First-principles data

We ran DFT (PBEsol) on the band of the Si-O stretch of OH bonded to Si (mixed with the motion of the slab's own bonds; the lower in wavenumber of 2 such; one mode per cell) at the reacting site after the step O-SiMe3* + HfCl4 → O-HfCl3* + SiMe3Cl (earlier: SiMe3(NMe2) binds at O-H and loses NMe2 as HNMe2) on OH-terminated α-cristobalite SiO2(101) with 4.9 single Si-OH groups per nm² (1.6 nm² cell) (remark: not checked against measurements; the product may have lower forms) and found that its infrared band strength per cell for out-of-plane polarisation is 77 km/mol.